First-principles data

Task: estimate the r2SCAN meta-GGA result for the (1 0 0) facet of ordered TlIn1.5Ga1.5Te7 (No. 82).
Answer: specific surface energy 0.17 J/m²

Task: estimate the r2SCAN meta-GGA result for the (0 0 1) facet of La2Ti2O7 (lanthanum dititanate) (No. 4).
Answer: specific surface energy 0.67 J/m²

Task: estimate the r2SCAN meta-GGA result for the (10-14) facet of MgLa2SiO6 (No. 148).
Answer: specific surface energy 1.29 J/m²

Task: estimate the r2SCAN meta-GGA result for the (10-10) facet of Ir2Ba3O9 (No. 187) (remark: may be polar).
Answer: specific surface energy 0.68 J/m²

Q: What does r2SCAN+rVV10 give for the (0 0 1) facet of SnCdCs2Te4 (No. 70)?
A: The specific surface energy is 0.18 J/m².

Q: What does r2SCAN meta-GGA give for the (10-1) surface of Ca2MoRe2O12 (C2/c)?
A: The specific surface energy is 0.35 J/m².

Task: estimate the GGA-PBEsol result for the (0 0 1) facet of ZnNiMg2Ge2 (No. 115) (spin-restricted).
Answer: specific surface energy 0.84 J/m²

Task: estimate the r2SCAN meta-GGA result for the (10-1) surface of Pb3O2(SO4) (P21/m).
Answer: specific surface energy 0.27 J/m²

Q: What does r2SCAN meta-GGA give for the (1 0 0) facet of LiNaGeP2 (No. 10)?
A: The specific surface energy is 0.49 J/m².

Task: estimate the r2SCAN meta-GGA result for the (1 0 0) facet of Nb3O7F (No. 8).
Answer: specific surface energy 0.33 J/m²

Task: estimate the r2SCAN meta-GGA result for the (2 1 1) facet of PbBa2 (No. 225).
Answer: specific surface energy 0.43 J/m²

Task: estimate the r2SCAN meta-GGA result for the (1 1 2) facet of Mn2Cr3Li13Si10HF10 (No. 99) (spin-restricted) (remark: may be polar).
Answer: specific surface energy 1.03 J/m²

Task: estimate the GGA-PBEsol result for the (0001) facet of SnBe7Te8 (No. 156).
Answer: specific surface energy 0.23 J/m²

Q: What does r2SCAN+rVV10 give for the (2 1 1) facet of B2AsP (No. 115) (remark: may be polar)?
A: The specific surface energy is 2.06 J/m².

Task: estimate the r2SCAN meta-GGA result for the (0001) facet of TlSiTe3 (No. 148).
Answer: specific surface energy 0.05 J/m²

Task: estimate the r2SCAN meta-GGA result for the (1 1 0) facet of MgSnN2 (magnesium tin nitride) (No. 33).
Answer: specific surface energy 1.77 J/m²